[r²SCAN] AlIn2PdPtRhZr3 in Pm (remark: doubtful: the cell and its end members may not have kept one structure): alloy formation enthalpy from the Amm2 parent compounds Zr3Rh2PdAlIn2 and Zr3Pt2PdAlIn2 = -8.062 meV/atom